Task: estimate the GLLB-SC result for HgZn3S4 (space group P3m1).
Answer: hole effective mass (harmonic mean over directions) 0.533 m₀

Q: What does PBEsol give for BeSc2SiN4 (space group I-42m)?
A: The hole effective mass (harmonic mean over directions) is 1.742 m₀, the shear modulus (VRH average) is 45.52 GPa, the Young's modulus (Voigt–Reuss–Hill average) is 125.0 GPa, the elastic modulus C11 is 200.2 GPa and the elastic modulus C12 is 145.0 GPa.

Task: estimate the GLLB-SC result for K2LiGaF6 (space group Fm-3m) (under 2.5 GPa pressure) (remark: doubtful).
Answer: hole effective mass (harmonic mean over directions) 1.638 m₀

Q: What does PBEsol give for Sr2AlNbO6 (space group Fm-3m) ((111)-plane biaxial strain: +1.5%) (remark: doubtful: the result may have an error that comes from the set-up or the analysis)?
A: The hole effective mass (harmonic mean over directions) is 1.218 m₀.

Task: estimate the PBEsol result for Sr3Ga2As4 (space group C2/c) ((100)-plane biaxial strain: +1.6%).
Answer: hole effective mass (harmonic mean over directions) 0.198 m₀, energy difference ΔE with respect to the unstrained lattice 3.589 meV/atom and avg. in-plane stress (+ = tension) 1.395 GPa

Task: estimate the HSE06 result for CsTlPdSe2 (space group Imm2) (remark: doubtful).
Answer: hole effective mass (harmonic mean over directions) 0.641 m₀

Q: What does BLYP give for wolframite-type MgWO4 ((001)-plane biaxial strain: +0.5%) (remark: doubtful)?
A: The hole effective mass (harmonic mean over directions) is 3.785 m₀.

Task: estimate the PBEsol result for Ag2SiSe2S (space group Cmc21).
Answer: hole effective mass (harmonic mean over directions) 0.766 m₀